First-principles data

At the r2SCAN+U with independent particles and r2SCAN+U's gap level, Ga₄V₂O₉ (C2/m) (gap: own, wavelength: 589, thickness: 30) shows an optical absorption coefficient α at 589 nm of 0.64 per μm, a photovoltaic efficiency limit for an absorber thickness of 30 nm of 1.46 % and an ε∞ (IPA) of 4.21.